DFT results

formula  method  energy from the start [eV]
Si: silicon with 2 Sb added and 1 Si removed, in charge state +1, structure 626d1d  Ours   (PBEsol)  0.18